DFT results

hexagonal niobium diboride, +0.5% [0001] uniaxial strain | DFT-PBEsol | density of states within about 0.2 eV of the Fermi energy 0.336 states/eV per atom | average band velocity magnitude at E_F 8.277 10⁵ m/s | direction-averaged ω_p 8.525 eV | Drude ħω_p (ab-plane component) 8.487 eV | Drude plasma energy ħω_p along the c axis 8.600 eV | directionally averaged resistivity–mean free path product 6.027 10⁻¹⁶ Ω m²